Compound, Space group, Functional, Result
PdPtCuZn, "F4̄3m, No. 216", r²SCAN, interband part of Im ε(ω) at a photon energy of 3 eV 11; interband part of Im ε(ω) at a photon energy of 5 eV 6.0
Na₃LaTb₂S₆, "C2/m, No. 12", r²SCAN, ⟨q_Bader⟩(Na) 0.87 e; ⟨q_Bader⟩(La) 1.91 e; ⟨q_Bader⟩(Tb) 1.96 e; ⟨q_Bader⟩(S) -1.41 e
W₂CoIr, "P4/mmm, No. 123", r²SCAN, total DOS at the Fermi energy calculated with SOC 0.44 per eV per atom; cohesive energy E_c including the spin-orbit interaction 6.60 eV/atom
CsLaCdS₃, "Cmcm, No. 63", r²SCAN+rVV10, formation energy per atom -1.7 eV/atom
C4H3Cl4O4Rb, P-1, r²SCAN+rVV10, ⟨q_Bader⟩(Rb) 0.90 e; ⟨q_Bader⟩(H) 0.32 e; ⟨q_Bader⟩(C) 1.01 e; ⟨q_Bader⟩(O) -1.26 e; ⟨q_Bader⟩(Cl) -0.22 e
Mg₃Rh₄Ge, "R3̄m, No. 166", r²SCAN, bulk modulus K 152 GPa
KPaTeO₆, "P3̄1c, No. 163", r²SCAN, formation energy per atom -2.3 eV/atom
K₃USn₂Te₆, "C2/m, No. 12", r²SCAN+rVV10, absolute value of the spin moment μ_S at the U site (SOC included) 1.58 μ_B
Sc5ZrIr4, P4/mmm, r²SCAN, L* value 78; redness (a*) 0.00; CIELAB b* 13; C* 13
AgGaMo₂O₈, "P3̄m1, No. 164", r²SCAN shifted to the HSE06 gap, zero-frequency electronic refractive index 1.98; electronic dielectric constant 3.92; optical constant n at 589 nm 2.03; long-wavelength birefringence 0.026; 589 nm birefringence 0.022; Abbe number 29
CaIr₄As₁₂, "Im3̄, No. 204", r²SCAN, intraband plasma frequency 1.78 eV; rms electron group velocity at E_F 2.79 ×10⁵ m/s; product of electrical resistivity ρ and carrier mean free path λ 48.7 ×10⁻¹⁶ Ω m²
NiSn₂, "Cmce, No. 64", r²SCAN, L* value 83; redness (a*) -1; CIELAB b* 4; C* 5
BaAg(CO3)2, C2/c, r²SCAN, net magnetic moment μ 0.0 μB per atom
Rb₂KAgF₆, "I4/m, No. 87", r²SCAN, ⟨V_Bader⟩(Rb) 27.1 Å3; ⟨V_Bader⟩(K) 17.9 Å3; ⟨V_Bader⟩(Ag) 12.3 Å3; ⟨V_Bader⟩(F) 16.6 Å3
LaRh₃Zn₂, "P6/mmm, No. 191", r²SCAN, zz component of the Zn electric-field-gradient tensor in its principal axis system -7.50 ×10²¹ V/m²; η of the EFG at Zn 0.00; magnitude of C_Q(Zn) 22.1 MHz; Zn NQR frequency ν_NQR (highest line) 6.63 MHz
Sc₄PdIn₁₂, "Im3̄m, No. 229", r²SCAN, V/N 23 Å³ per atom